Formula	Space group	System	Theory	Remark	Principal value of the isotropic elastic dipole tensor, P, for q = +2 and E_F = E_VBM (positive = expansive) [eV]
carbon	Fd3̄m	Mg at an interstitial site (Mgᵢ), lowest-energy state along the hop path	r2SCAN	this method missed its lab check	41.1